{"formula": "Co1 Cu1", "sg": "P-6m2, hexagonal", "case": "+2% strain along [11-20], no Poisson relaxation", "xc": "LDA", "DOS within ~0.2 eV of E_F [states/eV per atom]": 1.049, "average electron speed at the Fermi level [10⁵ m/s]": 3.112, "spin polarization near the Fermi level [%]": -68.48, "maximum atom-resolved spin moment [μ_B]": 1.574, "ΔE vs. the undeformed cell [meV per atom]": 4.622, "uniaxial stress (tension positive) [GPa]": 6.112}
{"formula": "Si2CGe", "sg": "P3m1", "case": "-3.6% uniaxial strain along [0001]", "xc": "LDA (VWN)", "DOS within ~0.2 eV of E_F [states/eV per atom]": 0.195, "average electron speed at the Fermi level [10⁵ m/s]": 4.455}
{"formula": "Ti3Al5", "sg": "Pmmm", "case": "+3% biaxial strain in the (010) plane, other dimensions held", "xc": "GGA-PBEsol", "DOS within ~0.2 eV of E_F [states/eV per atom]": 0.637, "ΔE vs. the undeformed cell [meV per atom]": 22.96, "average in-plane normal stress (+ tensile, − compressive) [GPa]": 7.274}
{"formula": "PdTe2", "sg": "P-3m1", "case": "at 3 GPa", "xc": "rSCAN", "DOS within ~0.2 eV of E_F [states/eV per atom]": 0.475}
{"formula": "O6 Te1 W1", "case": "2D sheet", "xc": "GGA-PBE", "remark": "doubtful", "DOS within ~0.2 eV of E_F [states/eV per atom]": 0.210}
{"formula": "Al1 In1 O3", "sg": "Pm-3m, cubic", "case": "under 4 GPa", "xc": "revPBE", "DOS within ~0.2 eV of E_F [states/eV per atom]": 0.259}
{"formula": "Ag1 Ca1 Ga1 Sb2", "sg": "P3m1, trigonal", "xc": "PBE+SOC", "DOS within ~0.2 eV of E_F [states/eV per atom]": 0.285}
{"formula": "N2 Nb1 Ti1", "sg": "P4/mmm, tetragonal", "case": "+1% strain along [110], no Poisson relaxation", "xc": "rev-vdW-DF2", "DOS within ~0.2 eV of E_F [states/eV per atom]": 0.469, "average electron speed at the Fermi level [10⁵ m/s]": 7.782, "ΔE vs. the undeformed cell [meV per atom]": 1.984, "uniaxial stress (tension positive) [GPa]": 6.291}
{"formula": "Ta2Ru2NiCo3", "sg": "C2/m", "xc": "GGA-PBE", "DOS within ~0.2 eV of E_F [states/eV per atom]": 1.000}
{"formula": "ordered CoGe₀.₅Si₀.₅", "sg": "Pmma, orthorhombic", "case": "same cell size and shape as Pt₂GeSi", "xc": "GGA-PBE", "DOS within ~0.2 eV of E_F [states/eV per atom]": 1.268, "spin polarization near the Fermi level [%]": -79.50, "maximum atom-resolved spin moment [μ_B]": 0.857}
{"formula": "B2 Mn1 O6 V1", "sg": "R-3, rhombohedral", "case": "+3.38% shear, axes [11-20] and [1-100]", "xc": "LAK", "DOS within ~0.2 eV of E_F [states/eV per atom]": 0.302, "spin polarization near the Fermi level [%]": 100, "maximum atom-resolved spin moment [μ_B]": 4.213}
{"formula": "Dy1 Th1", "sg": "Pm-3m, cubic", "xc": "PBEsol+U", "remark": "not the ground state; doubtful: the cell isn't fully relaxed", "DOS within ~0.2 eV of E_F [states/eV per atom]": 2.610, "average electron speed at the Fermi level [10⁵ m/s]": 2.261, "spin polarization near the Fermi level [%]": -39.83, "maximum atom-resolved spin moment [μ_B]": 4.342}